Computed values

Calculations on the band of the Si-O stretch of OH bonded to Si (mixed with the motion of the slab's own bonds; one mode per cell) at the reacting site after the step Mo(CO)6 → Mo(CO)5* + CO on α-cristobalite SiO2(101) surface with 4.9 single silanol groups per nm² (supercell cross-section 1.6 nm²) with DFT-PBEsol (remark: the product may have lower forms) yield a mean length of the stretching bonds of 1.627 Å.